Computed values

Task: estimate the r2SCAN result for ScNi4Ir in F-43m.
Answer: 3d-projected electron count per Sc site in the occupied bands 2.0, occupied Sc 3d band center relative to the Fermi level -2.49 eV, 3d-projected electron count per Ni site in the occupied bands 8.8, occupied Ni 3d band center relative to the Fermi level -2.07 eV, 5d-projected electron count per Ir site in the occupied bands 8.1 and occupied Ir 5d band center relative to the Fermi level -2.65 eV

Task: estimate the r2SCAN result for Am6ReO12 in R-3.
Answer: 2p-projected electron count per O site in the occupied bands 4.7 and occupied O 2p band center relative to the Fermi level -4.47 eV

Q: What does r2SCAN give for LaPtIn3 in I4mm?
A: The 5s-projected electron count per In site in the occupied bands is 1.1, the occupied In 5s band center relative to the Fermi level is -5.80 eV, the 5p-projected electron count per In site in the occupied bands is 2.1 and the occupied In 5p band center relative to the Fermi level is -3.02 eV.

Q: What does r²SCAN+U give for GaCrRuO6 in P42nm?
A: The 4d-projected electron count per Ru site in the occupied bands is 5.5, the occupied Ru 4d band centre relative to the VBM is -4.41 eV, the 2p-projected electron count per O site in the occupied bands is 4.8 and the occupied O 2p band centre relative to the VBM is -3.48 eV.

Q: What does r²SCAN+U give for TlCuOsO5 in C2/c?
A: The 5d-projected electron count per Os site in the occupied bands is 5.0, the occupied Os 5d band center relative to the Fermi level is -5.82 eV, the 2p-projected electron count per O site in the occupied bands is 4.8 and the occupied O 2p band center relative to the Fermi level is -4.25 eV.

Q: What does r2SCAN give for Sc2IrGa5 in I4/mmm?
A: The 3d-projected electron count per Sc site in the occupied bands is 2.1, the occupied Sc 3d band center relative to the Fermi level is -2.41 eV, the 5d-projected electron count per Ir site in the occupied bands is 8.1, the occupied Ir 5d band center relative to the Fermi level is -2.68 eV, the 4s-projected electron count per Ga site in the occupied bands is 1.1 and the occupied Ga 4s band center relative to the Fermi level is -6.68 eV.

Q: What does r²SCAN+rVV10 give for C10H13N2O7Re in P-1?
A: The 2p-projected electron count per N site in the occupied bands is 4.0, the occupied N 2p band centre relative to the VBM is -5.70 eV, the 1s-projected electron count per H site in the occupied bands is 0.6, the occupied H 1s band centre relative to the VBM is -5.86 eV, the 5d-projected electron count per Re site in the occupied bands is 5.7 and the occupied Re 5d band centre relative to the VBM is -2.04 eV.

Task: estimate the r2SCAN result for UPdGe in Pnma.
Answer: 6d-projected electron count per U site in the occupied bands 2.5, occupied U 6d band center relative to the Fermi level -2.93 eV, 5f-projected electron count per U site in the occupied bands 3.0, occupied U 5f band center relative to the Fermi level -0.64 eV, 4d-projected electron count per Pd site in the occupied bands 9.1 and occupied Pd 4d band center relative to the Fermi level -3.68 eV

Task: estimate the r2SCAN result for lacunar spinel GaTa4Se8.
Answer: 4s-projected electron count per Ga site in the occupied bands 1.1, occupied Ga 4s band center relative to the Fermi level -8.46 eV, 4p-projected electron count per Ga site in the occupied bands 1.7, 5d-projected electron count per Ta site in the occupied bands 3.9, occupied Ta 5d band center relative to the Fermi level -3.26 eV and 4p-projected electron count per Se site in the occupied bands 4.4

Task: estimate the r2SCAN result for Ta8NbW2 in C2/m.
Answer: 5d-projected electron count per Ta site in the occupied bands 4.0, occupied Ta 5d band center relative to the Fermi level -1.85 eV, 4d-projected electron count per Nb site in the occupied bands 4.4, occupied Nb 4d band center relative to the Fermi level -1.69 eV, 5d-projected electron count per W site in the occupied bands 5.0 and occupied W 5d band center relative to the Fermi level -1.98 eV

Q: What does r2SCAN give for Gd2OSeF2 in P6_3/m?
A: The 5d-projected electron count per Gd site in the occupied bands is 1.3, the occupied Gd 5d band centre relative to the VBM is -3.72 eV, the 4f-projected electron count per Gd site in the occupied bands is 7.1, the occupied Gd 4f band centre relative to the VBM is -3.89 eV, the 2p-projected electron count per O site in the occupied bands is 4.8 and the occupied O 2p band centre relative to the VBM is -2.82 eV.

Task: estimate the r²SCAN+U result for V2SiO4 in Fd-3m.
Answer: 3d-projected electron count per V site in the occupied bands 3.5, occupied V 3d band centre relative to the VBM -1.65 eV, 3p-projected electron count per Si site in the occupied bands 0.9, occupied Si 3p band centre relative to the VBM -7.70 eV, 2p-projected electron count per O site in the occupied bands 5.1 and occupied O 2p band centre relative to the VBM -6.05 eV

Task: estimate the r2SCAN result for LaAg8Al4 in I4/mmm.
Answer: 3p-projected electron count per Al site in the occupied bands 2.6 and occupied Al 3p band center relative to the Fermi level -3.38 eV

Task: estimate the r2SCAN result for Co2RuIr9 in P4/mmm.
Answer: 3d-projected electron count per Co site in the occupied bands 7.6, occupied Co 3d band center relative to the Fermi level -2.84 eV, 4d-projected electron count per Ru site in the occupied bands 7.2, occupied Ru 4d band center relative to the Fermi level -3.55 eV, 5d-projected electron count per Ir site in the occupied bands 7.9 and occupied Ir 5d band center relative to the Fermi level -3.77 eV

Task: estimate the r²SCAN+rVV10 result for MgSnGeBr6 in P4_2nm.
Answer: 4p-projected electron count per Br site in the occupied bands 5.5 and occupied Br 4p band centre relative to the VBM -2.61 eV

Q: What does r2SCAN give for Sc2Rh3Ge5 in Cmc21?
A: The 4p-projected electron count per Ge site in the occupied bands is 2.8 and the occupied Ge 4p band center relative to the Fermi level is -3.57 eV.

Task: estimate the r2SCAN result for Ca2InSn in P4/mmm.
Answer: 5p-projected electron count per Sn site in the occupied bands 3.6 and occupied Sn 5p band center relative to the Fermi level -2.05 eV

Task: estimate the r2SCAN result for Ta9VO25 in I-4.
Answer: 5d-projected electron count per Ta site in the occupied bands 2.3, occupied Ta 5d band centre relative to the VBM -3.79 eV, 3d-projected electron count per V site in the occupied bands 2.9, occupied V 3d band centre relative to the VBM -3.27 eV, 2p-projected electron count per O site in the occupied bands 4.9 and occupied O 2p band centre relative to the VBM -2.48 eV

Q: What does r2SCAN give for BaPtAsO6 in P312?
A: The 5p-projected electron count per Ba site in the occupied bands is 5.9, the occupied Ba 5p band center relative to the Fermi level is -10.96 eV, the 5d-projected electron count per Pt site in the occupied bands is 7.4, the occupied Pt 5d band center relative to the Fermi level is -4.37 eV, the 4s-projected electron count per As site in the occupied bands is 0.7 and the occupied As 4s band center relative to the Fermi level is -9.52 eV.

Q: What does r2SCAN give for Ti4P3 in I-43d?
A: The 3d-projected electron count per Ti site in the occupied bands is 3.1, the occupied Ti 3d band center relative to the Fermi level is -2.52 eV, the 3p-projected electron count per P site in the occupied bands is 3.8 and the occupied P 3p band center relative to the Fermi level is -4.48 eV.

Q: What does r2SCAN give for PtSnGe in F-43m?
A: The 4s-projected electron count per Ge site in the occupied bands is 1.6, the occupied Ge 4s band center relative to the Fermi level is -8.60 eV, the 4p-projected electron count per Ge site in the occupied bands is 2.6 and the occupied Ge 4p band center relative to the Fermi level is -4.12 eV.

Q: What does r²SCAN+U give for Ag3MnCl2F6 in C2/m?
A: The 4d-projected electron count per Ag site in the occupied bands is 9.7, the occupied Ag 4d band center relative to the Fermi level is -2.10 eV, the 3d-projected electron count per Mn site in the occupied bands is 4.6, the occupied Mn 3d band center relative to the Fermi level is -5.11 eV, the 3p-projected electron count per Cl site in the occupied bands is 5.5 and the occupied Cl 3p band center relative to the Fermi level is -2.85 eV.

Task: estimate the r2SCAN result for La8PtCu2 in C2/m.
Answer: 5d-projected electron count per La site in the occupied bands 2.3, occupied La 5d band center relative to the Fermi level -1.34 eV, 4f-projected electron count per La site in the occupied bands 0.1, occupied La 4f band center relative to the Fermi level -1.23 eV, 5d-projected electron count per Pt site in the occupied bands 8.9 and occupied Pt 5d band center relative to the Fermi level -3.54 eV

Q: What does r²SCAN+rVV10 give for BaSr2CaS4 in P2/m?
A: The 5p-projected electron count per Ba site in the occupied bands is 6.0, the occupied Ba 5p band centre relative to the VBM is -11.28 eV, the 3p-projected electron count per S site in the occupied bands is 5.5 and the occupied S 3p band centre relative to the VBM is -1.11 eV.